DFT results

first intermediate in the aqueous cleavage of the W-O bond of WO2(OH)-OWO2OH (a cluster model of WO3) by F⁻, 4 further explicit waters, etchant at 1 mol/L, a path on which the metal first binds the new group; at this point: with the bond whole and a new group other than water on the metal
functional: ωB97M-V/SMD//B3LYP-D4
Wiberg bond order (WBO) of the tungsten–oxygen bond to the leaving group: 0.74
intrinsic atomic orbital partial charge on the central tungsten atom: 2.08 e
IAO partial charge of the leaving oxygen atom: -0.84 e
W-F Wiberg bond order (new bond): 0.34

third TS of the aqueous WO2(OH)-OWO2OH + H3PO4 reaction (W-O bond-breaking pathway, cluster model of WO3), no further explicit waters, etchant at 1 mol/L, a path on which the metal first binds the new group; at this point: W-O breaks
functional: ωB97M-V/SMD//B3LYP-D4
Wiberg bond order (WBO) of the tungsten–oxygen bond to the leaving group: 0.04
intrinsic atomic orbital partial charge on the central tungsten atom: 2.16 e
IAO partial charge of the leaving oxygen atom: -0.70 e